First-principles data

* LaYIn2Sc4Te4 (I4mm): r2SCAN meta-GGA (remark: doubtful: the cell and its end members may not have kept one structure) energy of mixing from YInSc2Te2 and LaInSc2Te2 in the P4mm structure 3.112 meV/atom